| Formula | Symmetry | Case | Functional | Remark | Result | experimental value |
|---|---|---|---|---|---|---|
| W | Ibam | - | r²SCAN | - | ρ 18.73 g/cm³; average nearest-neighbor distance ⟨d_NN⟩ 2.613 Å; a-axis lattice constant 4.601 Å; lattice constant b 8.179 Å; lattice parameter c 5.196 Å; mean radius of the first coordination shell around the tungsten site 2.816 Å | W (Im-3m): density 19.3 g/cm³ (bulk) |
| SnPtS2Se2 | C2/m | - | rVV10 | - | lowest zone-center optical phonon frequency (negative if imaginary) 78.37 cm⁻¹ | - |
| CaZrO3 | R3c | - | PBEsol | - | calculated electronic band gap 4.4 eV | - |
| CdMgSSe | R3m | under biaxial strain of +1.5% in the (0001) plane | r²SCAN | without LO-TO splitting | top zone-centre optical mode 360 cm⁻¹ | - |
| MgYAlSn2 | P3m1 | - | HSE03 | - | density of electronic states g(E) within roughly 0.2 eV on either side of the Fermi level 0.154 states/eV per atom; G_H 31.48 GPa; E_VRH 79.60 GPa; elastic tensor component C11 101.4 GPa; elastic tensor component C12 40.71 GPa; elastic tensor component C13 32.11 GPa | - |
| RbScZnBr4Cl2 | C2 | - | SevenNet-l3i5+D3(BJ) (machine-learned potential) | - | shear sound speed (polycrystalline) 1.365 km s⁻¹; θ_D from the mean sound velocity 144.4 K | - |
| AgH3NI | P21/m | - | TM | - | formation energy -0.3 eV atom⁻¹ | - |
| MoPd8 | I4/mmm | - | r²SCAN | without LO-TO splitting | top zone-centre optical mode 213 cm⁻¹ | - |